With r²SCAN on r²SCAN+rVV10 geometries, we obtain for one HCl molecule in SiO2 (amorphous) (passing through a ring of 9 Si and 9 O at one periodic cell's bottleneck, centred 2.51 Å from the nearest atom of the undisturbed structure, closest contact 1.70 Å between H of the gas and O of the glass) (remark: not checked against measurements; a learned potential made the glass) a permeation activation energy EP (maximum along the most favorable pathway through the glass, measured from the free gas) of 0.36 eV and a migration energy Em (deepest site to the peak of the lowest-barrier path across the glass) of 0.56 eV. Calculations on a neutral I atom interacting with a neutral Hg atom in vacuum (b = 0 trajectory on the lowest electronic state found, as a function of relative translational energy) with scalar-relativistic CCSD(T) (remark: not checked against measurements) yield a distance of closest approach at 1 eV of 2.248 angstrom, a distance of closest approach at 3 eV of 2.086 angstrom, a distance of closest approach at 10 eV of 1.845 angstrom, a distance of closest approach at 30 eV of 1.588 angstrom, a distance of closest approach at 100 eV of 1.298 angstrom and a distance of closest approach at 300 eV of 1.045 angstrom. With vdW-DF2, we obtain for SiF4 adsorbate on the clean (110) surface of tungsten (undissociated, 0.88 molecules/nm²) (remark: partly dissociated, with a bond stretched by over 18%; at best metastable, as a reacted form is lower in r2SCAN+rVV10) a shortest Si-W bond length between adsorbate and surface of 2.61 angstrom. Calculations on Mn(allyl)(g) + e⁻ → Mn(g) + allyl⁻(g) with B2GP-PLYP-D3(BJ)//ωB97X-D3(BJ) (remark: not checked against measurements) yield a thermodynamic threshold (T = 0 K) of 0.49 eV.